product complex of the gas-phase reaction Hf(CH3O)(MeCp)2(CH3) + SiH3OH → Hf(OSiH3)(MeCp)2(CH3) + CH3OH, singlet; second reactant: a molecular model of a lone silanol, in its smallest model; surface modeled: silica | ωB97X-D3(BJ) | H–O separation for the bond created by the reaction: 0.97 Å | Mayer bond order of the new H–O bond made by the reaction: 0.90
the gas-phase reaction RuO4 + Si(OOH)(OSiH3)3 → RuO3(OOSi(OSiH3)3)(OH), second reactant: a molecular model of a hydroperoxide; surface modeled: silica | ωB97X-D3(BJ) (remark: a species has a lower, rearranged form) | H–O distance in the product (broken bond): 2.14 Å | Mayer bond order of the broken H-O bond in the product: 0.00 | new Ru–O bond length in the product: 2.03 Å | Mayer bond order between the newly bonded Ru and O atoms in the product: 0.70 | new H–O bond length in the product: 0.99 Å | Mayer bond order between the newly bonded H and O atoms in the product: 0.89